Computed values

GaGeO3 (space group P-31m) was studied in r2SCAN, where its bulk modulus equals 137 GPa.